DFT results

Task: estimate the DD-PBE0 on HSE06 geometries result for a Ca_Al-Cl_O pair in α-Al₂O₃ (R-3c) (charge +1, spin 1/2, about C1 symmetry).
Answer: combined contribution of all aluminum atoms to the net spin magnetisation -0.02 electrons, combined contribution of all calcium atoms to the net spin magnetisation 0.02 electrons, combined contribution of all chlorine atoms to the net spin magnetisation 0.00 electrons and combined contribution of all oxygen atoms to the net spin magnetisation 1.00 electrons